We ran r2SCAN+rVV10 on a gain peak (mostly the symmetric Si-H stretch of SiH3 bonded to Ge) in the infrared difference spectrum (after less before, reacting groups only, field normal to the surface, 20 cm-1 line width) of the step SiH4(g) → SiH3* + H* (at the two atoms of one dimer (bare Si and bare Ge)) on (2×1) Si(001) with H termination everywhere else (in-plane cell area of 2.4 nm²) (remark: not checked against measurements; this method's intensities are noisy on Si and Ge, and weak ones by twofold or more; the product may have lower forms) and found that its gain in integrated IR intensity per cell, taken as that of one line of matching height is 29 km/mol.
When a gain peak (mostly the N-H stretch of NH bonded to two Si) in the infrared difference spectrum (after less before, reacting groups only, field normal to the surface, 20 cm-1 line width) of the step N-H* + MoCl5 → N-MoCl4* + HCl on β-Si₃N₄(0001) covered with NH₂ (6.0 nm⁻²) and NH (6.0 nm⁻²) (in-plane cell area of 1.5 nm²) is calculated with r2SCAN+rVV10 (remark: not checked against measurements; the product may have lower forms), the gain in integrated IR intensity per cell, taken as that of one line of matching height is 37 km/mol.
When a gain peak (mostly the O-H stretch of weakly hydrogen-bonded OH bonded to Si) in the infrared difference spectrum (after less before, reacting groups only, field normal to the surface, 20 cm-1 line width) of the step O-H* + SiH2I2 → O-SiH2I* + HI on amorphous SiO2 with 4.1 OH per nm² (1.5 nm² cell) is calculated with r2SCAN+rVV10 (remark: not checked against measurements; one small patch, and a learned potential made the glass; the product may have lower forms), the gain in integrated IR intensity per cell, taken as that of one line of matching height is 10 km/mol.